DFT results

crystal; symmetry; case; functional; remark; result
ZrSc₃; P4/mmm; (110) surface, 9.0-Å-thick slab; HSEsol; -; calculated E_gap 0.00 eV
AlZn₃Sc₄; R-3m; (11-20) surface, 4.7-Å-thick slab; HSE12; -; density of states N(E) averaged over approximately EF ± 0.2 eV 0.806 states/eV per atom
In₅Ti₂; P4/mbm; Hf on the Ti site, 1 out of 8; r2SCAN+SOC; doubtful: it includes the strain energy of another functional's geometry; ΔE_sub 0.01 eV
Ga₃N₂P; Imm2; Te on the P site, 1 out of 5; DFT (r2SCAN); -; ΔE_sub 2.57 eV